Calculated properties

Formula; Case; Functional; Remark; out-of-plane IR intensity per cell [km/mol]
α-cristobalite SiO2(101) with 4.9 single silanols per nm²; "band of the Hf-N stretch of N bonded to two C and Hf (mixed with the rock of CH3 bonded to N; symmetric N-C stretch of CH3 bonded to N; the higher in wavenumber of 2 such; 2 modes per cell) at the reacting site after the step Al-O-H* + Hf(NMe2)4 → Al-O-Hf(NMe2)3* + HNMe2 (earlier: AlMe3 monomer binds at O-H and loses Me as CH4, then H2O replaces the grafted group's Me with OH, releasing CH4 (twice)), 1.6 nm² cell"; r2SCAN+rVV10; "not checked against measurements; the product may have lower forms"; 21